Calculated properties

LAK with a full core hole on r2SCAN geometries predicts that an O atom (neighbours Ga at 1.84 Å (which has 4 O), Zn at 2.00 Å (4 O), Zn at 2.10 Å (5 O), Zn at 2.22 Å (5 O)) in amorphous-phase InGaZnO4 (melt-quench model no. 5, without defects, 1 eV smearing, energy calibration from the experimental ZnO peak position) (remark: not checked against measurements; a learned potential made the glass) has a peak cross-section of the O K-edge absorption (1st of 3 peaks) of 1.34 Mb, a peak cross-section of the O K-edge absorption (2nd of 3 peaks) of 0.50 Mb and a peak cross-section of the O K-edge absorption (3rd of 3 peaks) of 0.39 Mb.

transition-state theory on optB88-vdW//r2SCAN+rVV10 predicts that the reaction [C2F3O2]* + Ru(EtCp)2 → EtCp* + [C2F3O2]Ru(EtCp) (Ru(EtCp)2 = bis(ethylcyclopentadienyl)ruthenium) at a full inhibitor layer of CF3COOH (bound by CF3COOH + OH* → C2O2F3* + H2O; 3.4 per nm²), less one molecule per cell, on non-crystalline SiO2 with 4.1 surface OH groups per square nanometer (cell footprint 1.45 nm², gas pressure set to 10 Pa) (remark: not checked against measurements; a higher saddle may lie on the way; from a constrained structure, not a true saddle; one patch of a glass that a learned potential made; the by-product is still bonded; the separated products may be too high; the slab has a lower form; with estimated vibrations) has a log10 of the net rate per site in s⁻¹, ignoring competing reactions (150 °C) of -26.1, a log10 of the net rate per site in s⁻¹, ignoring competing reactions (250 °C) of -20.5 and a log10 of the net rate per site in s⁻¹, ignoring competing reactions (350 °C) of -16.7.